vdW-DF3-opt2 gives neutral C in an interstitial position (C$_\text{i}$) in TaRu$_{3}$Si$_{2}$ (P4/mmm, tetragonal) (calculated in a cell of 24 atoms) a near-Fermi-level density of states (DOS, window half-width ≈ 0.4 eV) of 0.369 states/eV per atom.
PBEsol predicts that Na$_{3}$GaI$_{4}$(100) (I4/mmm, tetragonal) (6.4 Å thick film) has an E$_{vac}$ − E$_{CBM}$ of 2.3 eV.
LDA predicts that chalcopyrite AGSe has a calculated energy gap between occupied and unoccupied states of 0.100 eV.
PBEsol predicts that a substitutional Sb impurity at the Te site (SbTe) (site 1 of 5) in Cd$_{5}$ZnSeTe$_{5}$ (Cm, monoclinic) (on 1 of 15 sublattice sites) has an energy of substitution of 1.5 eV.
rev-vdW-DF2 predicts that a neutral vacant As site (VAs) (next to 6 Hf) in SrHf$_{3}$As$_{4}$ (P6$_{3}$/mmc, hexagonal) (48-atom cell, μ$_{i}$ = μ$_{i}$(pure element)) (remark: doubtful: it includes the strain energy of another functional's geometry) has a defect formation energy of 3.0 eV.
PBEsol predicts that dititanium carbide (I4$_{1}$/amd, tetragonal) has an a of 6.050 Å and a c of 8.536 Å.
r²SCAN predicts that the (001) surface of Zr2CuSi4 (Cmcm) (7.3 Å film) has a calculated energy gap of 0.0 eV.
PBEsol predicts that AgAlSTe (Cc, monoclinic) has a conduction-band effective mass of 0.15 mₑ.